First-principles data

Mg replacing In (MgIn) (site 1 of 2) in ordered In₀.₅Ga₀.₂₅Al₀.₂₅Sb (#156) (under -2.4% of biaxial strain in the (0001) plane (on the ordered crystal's own axes), 1 in 8) was studied in PET-OMAD-S (machine-learned potential), where its substitution energy equals -0.07 eV.